Calculated properties

According to r2SCAN, a v_Si[0] center in orthorhombic SiC (Pbam) has a total magnetic moment change ΔM upon vacancy formation of 0.00 μ_B. According to r2SCAN, a v_Ca[0] center in orthorhombic Ca2Rh2Al (Immm) has a total magnetic moment change ΔM upon vacancy formation of 0.00 μ_B. At the r2SCAN level, a v_O[0] center in tetragonal CsNbTeO6 (P4122) shows a total magnetic moment change ΔM upon vacancy formation of 0.00 μ_B. At the r2SCAN level, a v_O[0] center in monoclinic Sr2CoRuO6 (C2/m) shows a total magnetic moment change ΔM upon vacancy formation of 1.97 μ_B. At the r2SCAN level, a neutral Co vacancy in Mn3Co4Al (I4/mmm) shows a total magnetic moment change ΔM upon vacancy formation of 3.3 μ_B. According to r2SCAN, a Va_O[0] center in monoclinic Ni2V8O15 (C2/c) has a total magnetic moment change ΔM upon vacancy formation of 2 μ_B. According to r2SCAN, a neutral O vacancy in Cu2GeO3 (Cc) has a total magnetic moment change ΔM upon vacancy formation of 0.00 μ_B. According to r2SCAN, a v_Ni[0] center in monoclinic Hf3NiPt2 (C2/c) has a total magnetic moment change ΔM upon vacancy formation of 0.00 μ_B. At the HSE06+D3 level, a v_S[0] center in monoclinic Bi2In4S9 (P21/m) shows a total magnetic moment change ΔM upon vacancy formation of 0.00 μ_B. According to r2SCAN, a v_Se[0] center in orthorhombic Ba3Si4Se (Pnma) has a total magnetic moment change ΔM upon vacancy formation of 0.00 μ_B. According to r2SCAN+rVV10, a v_Bi[0] center in orthorhombic La4YAu2Bi (P212121) has a total magnetic moment change ΔM upon vacancy formation of 0.20 μ_B. According to r2SCAN, a v_Ge[0] center in orthorhombic RbGeB3O7 (Pna21) has a total magnetic moment change ΔM upon vacancy formation of 0.00 μ_B. According to r2SCAN+rVV10, a neutral Al vacancy in GaAlSb2 (P-4m2) has a total magnetic moment change ΔM upon vacancy formation of 0.00 μ_B. According to r2SCAN+rVV10, a Va_Ag[0] center in orthorhombic Rb2AgVSe4 (Fddd) has a total magnetic moment change ΔM upon vacancy formation of 0.00 μ_B. At the r2SCAN level, a v_N[0] center in orthorhombic NaCa2CoN3 (Cmcm) shows a total magnetic moment change ΔM upon vacancy formation of 1 μ_B. At the r2SCAN level, a v_N[0] center in orthorhombic MnHf2N4 (Pnnm) shows a total magnetic moment change ΔM upon vacancy formation of 2.92 μ_B.